{"compound": "gaseous InF2Br", "system": "name: bromodifluoroindium", "method": "binary-encounter-Bethe (BEB) theory on G0W0 levels//ωB97X-D3(BJ)", "remark": "not checked against measurements", "total electron-impact ionization cross section at 100 eV [Å²]": 9.81, "total electron-impact ionization cross section at 200 eV [Å²]": 8.48, "total electron-impact ionization cross section at 500 eV [Å²]": 5.41, "total electron-impact ionization cross section at 1000 eV [Å²]": 3.40}
{"compound": "gaseous RhF(OH)", "system": "name: fluoro(hydroxo)rhodium", "method": "binary-encounter-Bethe (BEB) theory on G0W0 levels//ωB97X-D3(BJ)", "remark": "not checked against measurements", "total electron-impact ionization cross section at 100 eV [Å²]": 9.07, "total electron-impact ionization cross section at 200 eV [Å²]": 7.85, "total electron-impact ionization cross section at 500 eV [Å²]": 4.97, "total electron-impact ionization cross section at 1000 eV [Å²]": 3.11}
{"compound": "gaseous SiCl3(O2CH)", "system": "name: trichloro(formato)silane", "method": "binary-encounter-Bethe (BEB) theory on G0W0 levels//ωB97X-D3(BJ)", "remark": "not checked against measurements", "total electron-impact ionization cross section at 100 eV [Å²]": 16.5, "total electron-impact ionization cross section at 200 eV [Å²]": 13.2, "total electron-impact ionization cross section at 500 eV [Å²]": 7.82, "total electron-impact ionization cross section at 1000 eV [Å²]": 4.75}
{"compound": "gaseous SiH2Me2", "system": "name: dimethylsilane", "method": "binary-encounter-Bethe (BEB) theory on G0W0 levels//ωB97X-D3(BJ)", "remark": "not checked against measurements", "total electron-impact ionization cross section at 100 eV [Å²]": 10.1, "total electron-impact ionization cross section at 200 eV [Å²]": 7.68, "total electron-impact ionization cross section at 500 eV [Å²]": 4.37, "total electron-impact ionization cross section at 1000 eV [Å²]": 2.61}
{"compound": "gaseous NbEtCl4", "system": "name: tetrachloro(ethyl)niobium", "method": "binary-encounter-Bethe (BEB) theory on G0W0 levels//ωB97X-D3(BJ)", "remark": "not checked against measurements", "total electron-impact ionization cross section at 100 eV [Å²]": 23.4, "total electron-impact ionization cross section at 200 eV [Å²]": 18.1, "total electron-impact ionization cross section at 500 eV [Å²]": 10.4, "total electron-impact ionization cross section at 1000 eV [Å²]": 6.26}
{"compound": "gaseous SbOCl2", "system": "name: dichlorooxoantimony", "method": "binary-encounter-Bethe (BEB) theory on G0W0 levels//ωB97X-D3(BJ)", "remark": "not checked against measurements", "total electron-impact ionization cross section at 100 eV [Å²]": 11.7, "total electron-impact ionization cross section at 200 eV [Å²]": 9.14, "total electron-impact ionization cross section at 500 eV [Å²]": 5.27, "total electron-impact ionization cross section at 1000 eV [Å²]": 3.17}
{"compound": "gaseous YCl3(NHMe2)", "system": "name: trichloro(dimethylamine)yttrium", "method": "binary-encounter-Bethe (BEB) theory on G0W0 levels//ωB97X-D3(BJ)", "remark": "not checked against measurements", "total electron-impact ionization cross section at 100 eV [Å²]": 22.2, "total electron-impact ionization cross section at 200 eV [Å²]": 17.3, "total electron-impact ionization cross section at 500 eV [Å²]": 9.95, "total electron-impact ionization cross section at 1000 eV [Å²]": 5.99}
{"compound": "gaseous PbOCl", "system": "name: chlorooxolead", "method": "binary-encounter-Bethe (BEB) theory on G0W0 levels//ωB97X-D3(BJ)", "remark": "not checked against measurements; too low, as an outer core shell is left out", "total electron-impact ionization cross section at 100 eV [Å²]": 8.80, "total electron-impact ionization cross section at 200 eV [Å²]": 6.81, "total electron-impact ionization cross section at 500 eV [Å²]": 3.92, "total electron-impact ionization cross section at 1000 eV [Å²]": 2.36}
{"compound": "gaseous AlH3", "system": "name: aluminium trihydride", "method": "binary-encounter-Bethe (BEB) theory on G0W0 levels//ωB97X-D3(BJ)", "remark": "not checked against measurements", "total electron-impact ionization cross section at 100 eV [Å²]": 4.19, "total electron-impact ionization cross section at 200 eV [Å²]": 3.00, "total electron-impact ionization cross section at 500 eV [Å²]": 1.62, "total electron-impact ionization cross section at 1000 eV [Å²]": 0.950}
{"compound": "gaseous MoFCl5", "system": "name: pentachlorofluoromolybdenum", "method": "binary-encounter-Bethe (BEB) theory on G0W0 levels//ωB97X-D3(BJ)", "remark": "not checked against measurements", "total electron-impact ionization cross section at 100 eV [Å²]": 22.0, "total electron-impact ionization cross section at 200 eV [Å²]": 17.4, "total electron-impact ionization cross section at 500 eV [Å²]": 10.2, "total electron-impact ionization cross section at 1000 eV [Å²]": 6.14}
{"compound": "gaseous SiH3(SH)", "system": "name: (sulfanyl)silane", "method": "binary-encounter-Bethe (BEB) theory on G0W0 levels//ωB97X-D3(BJ)", "remark": "not checked against measurements", "total electron-impact ionization cross section at 100 eV [Å²]": 8.12, "total electron-impact ionization cross section at 200 eV [Å²]": 5.99, "total electron-impact ionization cross section at 500 eV [Å²]": 3.31, "total electron-impact ionization cross section at 1000 eV [Å²]": 1.96}
{"compound": "gaseous ScCl2(SH)", "system": "name: dichloro(sulfanyl)scandium", "method": "binary-encounter-Bethe (BEB) theory on G0W0 levels//ωB97X-D3(BJ)", "remark": "not checked against measurements", "total electron-impact ionization cross section at 100 eV [Å²]": 13.8, "total electron-impact ionization cross section at 200 eV [Å²]": 10.6, "total electron-impact ionization cross section at 500 eV [Å²]": 6.04, "total electron-impact ionization cross section at 1000 eV [Å²]": 3.62}